Calculations on HgGd [Pm3̄m, No. 221] with HSE yield a computed energy band gap of 0.00 eV.
Calculations on the NiCo₂Rb₂S₄ (110) surface [Fmmm, No. 69] (4.9 Å thin film) with r²SCAN yield a valence band maximum below the vacuum level of 2.80 eV.
With HSE, we obtain for CrTlBF₆ [P1, No. 1] a max. atomic spin moment m_s of 3.697 μB and a median energy of optical transitions of 12.25 eV.
Calculations on CoI2O6 [P21] with MS0 yield a max. atomic spin moment m_s of 2.703 μB.